Calculated properties

| Crystal | Symmetry | Case | Method | Remark | Result |
|---|---|---|---|---|---|
| nickel diiodide | - | ultrathin sheet | PBE | - | lowest Γ-point phonon frequency excluding acoustic modes (imaginary reported as negative) 71.77 cm-1 |
| L10 PdFe | P4/mmm, no. 123 | NM calculation | PBEsol | - | computed electronic band gap 0.00 eV |
| Y3Sc2GaN6 | P3m1, no. 156 | - | MACE-MPA-0 (machine-learned potential) | - | V/N 12.8 A^3/atom |
| VHf2TaO8 | P2/m, no. 10 | - | LDA | - | largest atomic spin magnetic moment 1.708 μ_B |
| CaTiO3 | Amm2 | - | PBEsol | - | electron band mass 0.69 m_e |
| HfZrS4 | I-4m2, no. 119 | - | PBEsol | without LO-TO splitting | highest Γ-point phonon frequency 329 cm-1 |
| Ti2Ga6C | Fm-3m | - | PET-OMat-S (machine-learned potential) | without LO-TO splitting | highest Γ-point phonon frequency 288 cm-1 |
| barium nickel tetrafluoride | Cmc21, no. 36 | - | RPBE | - | net magnetic moment μ 0.33 μB/atom |